According to DFT-r2SCAN, Ni3SSe2 in P3m1 (remark: doubtful: it includes the strain energy of another functional's geometry) has an enthalpy of formation of -0.3 eV per atom.